Simulation summary

With r2SCAN, we obtain for an In atom (with a share of the trapped electrons; neighbours O at 2.15, 2.16, 2.27, 2.34 and 2.37 Å; nearest metal Ga at 2.60 Å; 2.34 Å from the defect) at an O vacancy holding one H (charge -1; as H on metal; the missing O was bonded to 1 In, 1 Ga and 2 Zn; nearest metals Ga at 1.9 Å, Zn at 2.1 Å, In at 2.3 Å, Ga at 2.4 Å and Zn at 2.5 Å) in InGaZnO4 quenched into the amorphous state at 270 K ps⁻¹ (remark: a learned potential made the glass; metals trap two of the electrons, and in HSE06 such forms are almost never as stable as charge +1) a defect-induced increase in the s-electron population of the atom's sphere of 0.11.